First-principles data

ordered HgS0.25Se0.75 (space group No. 156), cell parameters taken from Cd4SSe3
functional: PET-OMat-S (machine-learned potential)
remark: without LO-TO splitting
highest zone-center phonon frequency: 239 cm-1

NbPtAl2 (space group No. 119)
functional: MACE-MPA-0 (machine-learned potential)
remark: without LO-TO splitting
highest zone-center phonon frequency: 316 cm-1

MgCdS2O8 (space group No. 38)
functional: SevenNet-l3i5 (machine-learned potential)
remark: without LO-TO splitting
highest zone-center phonon frequency: 1151 cm-1

Hg2Zn4Se3Te3 (space group P3m1)
functional: DFT (PBEsol)
remark: without LO-TO splitting
highest zone-center phonon frequency: 227 cm-1